## cristobalite-like GeSe2 in I-42d, no. 122, Mg_{Ge} center
DD-RSH-CAM results
distance from the Mg atom to its nearest neighbour, Se (charge 0): 2.44 Å
displacement of the Mg atom from the lattice site (charge 0): 1.59 Å
distance from the Mg atom to its nearest neighbour, Se (charge -2): 2.53 Å
displacement of the Mg atom from the lattice site (charge -2): 0.01 Å

## an isolated pair of neutral W and Re atoms, lowest electronic state found, relative to the separate atoms
scalar-relativistic PBE0 results
remark: not checked against measurements; lacks spin-orbit coupling, which matters here
interaction energy (1.8 Å apart): -1.027 eV
interaction energy (2 Å apart): -3.032 eV